Computed values

Task: estimate the r2SCAN result for NiGe14Si17 [Pm].
Answer: Ni 3d orbital occupancy per atom 8.8, mean energy of the filled nickel 3d states measured from the Fermi level -2.43 eV, Ge 4s orbital occupancy per atom 1.3, mean energy of the filled germanium 4s states measured from the Fermi level -9.34 eV, Ge 4p orbital occupancy per atom 2.8 and mean energy of the filled germanium 4p states measured from the Fermi level -3.72 eV